Computed values

Task: estimate the HSE06 result for ZrC in P6/mmm (in the unit cell of ZrO).
Answer: density of states within about 0.2 eV of the Fermi energy 0.560 states/eV per atom

Task: estimate the r2SCAN result for SrZn5 in P6/mmm (on the lattice of SrPt5).
Answer: density of states within about 0.2 eV of the Fermi energy 0.345 states/eV per atom

Task: estimate the WC result for Lu3TlC in Pm-3m (in the unit cell of La3TlC).
Answer: density of states within about 0.2 eV of the Fermi energy 0.163 states/eV per atom

Q: What does SOGGA give for MgGeZn3O5 in Imm2 (in the unit cell of MgCdZn3O5)?
A: The density of states within about 0.2 eV of the Fermi energy is 0.072 states/eV per atom.